Computed values

Crystal & System & Functional & Remark & Enthalpy change from the free reactants at 298 K [kJ/mol] \\
\hline
intermediate of the gas-phase ligand exchange Ni(CH2CHCH2)Cp + AlH3 → NiH(CH2CHCH2) + AlH2Cp & singlet state, after bond formation but before bond cleavage & PW6B95-D3(BJ)//ωB97X-D3(BJ) & not checked against measurements & -81.9 \\
the reactant complex of the gas-phase reaction MoO2Br2 + Si(O)(OSiH3)2 → MoO2(OSiBr(OSiH3)2)Br & singlet; second reactant: a molecular model of a silanone, which is an Si=O; surface modeled: silica & PW6B95-D3(BJ)//ωB97X-D3(BJ) & not checked against measurements & -62.3 \\
intermediate of the gas-phase protolysis Ru(EtCp)(dmpd) + HI → Ru(EtCp)I + Hdmpd & singlet, whose only reacting bonds are the old Ru-C and the new H-C; Hdmpd: 2,4-dimethyl-1,3-pentadiene, dmpd: 2,4-dimethylpentadienyl & PBE0-D3(BJ)//ωB97X-D3(BJ) & not checked against measurements & -17.6 \\
product complex of the gas-phase silylation Mo(CH2CHCH2)Cp(CO)2 + SiH4 → Mo(CH2CHCH2)(SiH3)(CO)2 + CpH & total electron spin 0 & PW6B95-D3(BJ)//ωB97X-D3(BJ) & not checked against measurements & 90.2 \\
intermediate in the gas-phase formation of WH(O)Cl3 and BH2Cl from WOCl4 and BH3 via ligand exchange & singlet state, after bond formation but before bond cleavage & ωB97M-V//ωB97X-D3(BJ) & not checked against measurements & -60.5 \\
the reactant complex of the gas-phase insertion Ni(tmeda)Cl2 + SiH2 → Ni(SiH2Cl)(tmeda)Cl & triplet; tmeda: tetramethylethylenediamine & PW6B95-D3(BJ)//ωB97X-D3(BJ) & not checked against measurements & -128.1 \\
pre-reaction complex of the gas-phase ligand exchange InCl3 + Al(CH3)3 → In(CH3)Cl2 + Al(CH3)2Cl & total electron spin 0 & PBE0-D3(BJ)//ωB97X-D3(BJ) & not checked against measurements & -45.9 \\
the product complex of the gas-phase silylation Cu(Me-amd) + Si2H6 → Cu(SiH3) + SiH3N(C(CH3)(NCH3))(CH3) & singlet; Me-amd: N,N'-dimethylacetamidinate & PW6B95-D3(BJ)//ωB97X-D3(BJ) & not checked against measurements & -179.3 \\
the reactant complex of the gas-phase ligand exchange Al(CH3CH(CH3)O)(CH3)2 + SiH3N(CH3)2 → Al(CH3CH(CH3)O)(N(CH3)2)(CH3) + SiH3CH3 & singlet & ωB97M-V//ωB97X-D3(BJ) & not checked against measurements & -109.0 \\
product complex of the gas-phase ligand exchange Rh(hfac)(CO)2 + AlH3 → RhH(CO)2 + AlH2(hfac) & singlet; hfac: hexafluoroacetylacetonate & ωB97M-V//ωB97X-D3(BJ) & not checked against measurements & -266.1 \\
the reactant complex of the gas-phase protolysis SiCl4 + N2H4 → SiCl3NHNH2 + HCl & singlet & PW6B95-D3(BJ)//ωB97X-D3(BJ) & not checked against measurements & -25.1 \\
reactant complex of the gas-phase addition Nb((CH3)3CN)(N(CH3)2)3 + HCl → Nb((CH3)3CNH)(N(CH3)2)3Cl & total electron spin 0 & r2SCAN-D4//ωB97X-D3(BJ) & not checked against measurements & -42.7 \\
pre-reaction complex of the gas-phase protolysis AlF3 + HI → AlF2I + HF & total electron spin 0 & ωB97M-V//ωB97X-D3(BJ) & not checked against measurements & -41.9 \\
intermediate of the gas-phase silylation Ir(acac)(CO)2 + SiHCl3 → Ir(SiCl3)(CO)2 + Hacac & singlet, whose only reacting bonds are the old Ir-O and the new Ir-Si; Hacac: acetylacetone (enol), acac: acetylacetonate & r2SCAN-D4//ωB97X-D3(BJ) & not checked against measurements & -51.5 \\
precursor complex in the gas-phase formation of Si(OSiH3)3(OSiCl2(CH2CH2CH3)) and CH3Cl from SiCl3(CH2CH2CH3) and Si(OCH3)(OSiH3)3 & singlet; second reactant: a molecular model of a methoxy group; surface modeled: silica & PW6B95-D3(BJ)//ωB97X-D3(BJ) & not checked against measurements & -31.4 \\
reactant complex of the gas-phase reaction Hf(N(CH3)2)4 + SiH(NH2)3 → HfH(N(CH3)2)3 + Si(NH2)3(N(CH3)2) & singlet; second reactant: a molecular model of a hydride on nitride; surface modeled: silicon nitride & PBE0-D3(BJ)//ωB97X-D3(BJ) & not checked against measurements & -85.6 \\
intermediate in the gas-phase oxidative addition of Si2H6 to Co(CO)2(NO) to give Co(SiH3)2(CO)2(NO) & singlet state, after bond formation but before bond cleavage & ωB97M-V//ωB97X-D3(BJ) & not checked against measurements; spin-contaminated & -48.5 \\
intermediate in the gas-phase formation of WClF5 and Al(CH3)2F from WF6 and Al(CH3)2Cl via ligand exchange & singlet state, after bond formation but before bond cleavage & PW6B95-D3(BJ)//ωB97X-D3(BJ) & not checked against measurements & -26.8 \\
the reactant complex of the gas-phase reaction Ru(acac)2(CO) + SiH3OH → RuH(OSiH3)(acac)2(CO) & singlet; second reactant: a molecular model of a lone silanol, in its smallest model; surface modeled: silica; acac: acetylacetonate & r2SCAN-D4//ωB97X-D3(BJ) & not checked against measurements & -106.8 \\
intermediate in the gas-phase formation of RhH(CO)2 and BH2CH2CHCH2 from Rh(CH2CHCH2)(CO)2 and BH3 via ligand exchange & singlet state, after bond formation but before bond cleavage & PBE0-D3(BJ)//ωB97X-D3(BJ) & not checked against measurements & -94.1 \\
reactant complex of the gas-phase oxidative addition Ir(C2H4)Cp + CH3CH2I → Ir(C2H4)(C2H5)CpI & total electron spin 0 & r2SCAN-D4//ωB97X-D3(BJ) & not checked against measurements & -103.2 \\
the product complex of the gas-phase reaction Si(CH3)2(N(CH3)2)2 + Si(O)(OSiH3)3 → Si(CH3)2(N(CH3)2)(N(CH2)(CH3)) + Si(OH)(OSiH3)3 & doublet; second reactant: a molecular model of a non-bridging oxygen, which is an Si-O radical; surface modeled: silica & ωB97M-V//ωB97X-D3(BJ) & not checked against measurements & -171.9 \\
reactant complex of the gas-phase reaction Ru(dmbd)(CO)2 + cyclo[NHSiH2NHSiH2] → RuH(cyclo[NSiH2NHSiH2])(dmbd)(CO)2 & singlet; second reactant: a molecular model of a silazane ring of two Si; surface modeled: silicon nitride; dmbd: 2,3-dimethylbutadiene & ωB97M-V//ωB97X-D3(BJ) & not checked against measurements; a structure keeps a stray imaginary mode & -125.3 \\
the product complex of the gas-phase reaction Si(OCH3)3(CH2CH2CH3) + Si(O)(OSiH3)3 → Si(OCH3)3(CHCH2CH3) + Si(OH)(OSiH3)3 & doublet; second reactant: a molecular model of a non-bridging oxygen, which is an Si-O radical; surface modeled: silica & PBE0-D3(BJ)//ωB97X-D3(BJ) & not checked against measurements & -152.7 \\
reactant complex of the gas-phase addition Ta((CH3)3CN)(N(CH3)2)3 + N2H4 → Ta((CH3)3CNH)(N(CH3)2)3(NH2NH) & total electron spin 0 & r2SCAN-D4//ωB97X-D3(BJ) & not checked against measurements & -42.2 \\
post-reactive complex for Al(CH3)2Cl + SiH2Cl2 → AlH(CH3)Cl + SiHCl2CH3 (ligand exchange, gas phase) & total electron spin 0 & PW6B95-D3(BJ)//ωB97X-D3(BJ) & not checked against measurements & -49.8 \\
reactant-side complex of the vapor-phase reaction between MoO2Br2 and HOSiH2OSiH2OH that produces MoO(OSiH2OSiH2OH)(OH)Br2 & singlet; path: proton relay through the neighboring OH; second reactant: a molecular model of a pair of neighbouring silanols; surface modeled: silica & PBE0-D3(BJ)//ωB97X-D3(BJ) & not checked against measurements & -45.1 \\
intermediate in the gas-phase formation of Rh(CH3)(CO)2 and Al(CH2CHCH2)(CH3)2 from Rh(CH2CHCH2)(CO)2 and Al(CH3)3 via ligand exchange & singlet state, after bond formation but before bond cleavage & ωB97M-V//ωB97X-D3(BJ) & not checked against measurements & -3.7 \\
the product complex of the gas-phase abstraction MoCl5 + SiH3 → MoCl4 + SiH3Cl & triplet & PW6B95-D3(BJ)//ωB97X-D3(BJ) & not checked against measurements & -294.3 \\
reactant complex of the gas-phase abstraction Ru(PhEt)(chd) + H → Ru(cyclo[CH2CHCHCHCHCH])(PhEt) + H2 & doublet; PhEt: ethylbenzene, chd: 1,3-cyclohexadiene & PBE0-D3(BJ)//ωB97X-D3(BJ) & not checked against measurements & -77.7 \\
reactant complex of the gas-phase abstraction Ru(CH2CHCHCH2)(PhEt) + CH3 → Ru(cyclo[C(CH2CH2)CHCHCHCHCH])(CH2CHCHCH2) + CH4 & doublet; PhEt: ethylbenzene & PBE0-D3(BJ)//ωB97X-D3(BJ) & not checked against measurements & -3.1 \\
product complex of the gas-phase silylation Ru(dmpd)2 + SiH4 → Ru(SiH3)(dmpd) + Hdmpd & singlet; Hdmpd: 2,4-dimethyl-1,3-pentadiene, dmpd: 2,4-dimethylpentadienyl & PW6B95-D3(BJ)//ωB97X-D3(BJ) & not checked against measurements & -76.2 \\